Calculated properties

crystal	case	method	remark	thermochemical onset at 0 K [eV]
the gas-phase dissociative electron attachment e⁻ + Ir(CO)(CNMe) → Ir(CO) + CNMe⁻ (as loosely held pieces)	CNMe: methyl isocyanide	CCSD(T)//ωB97X-D3(BJ)	not checked against measurements	2.44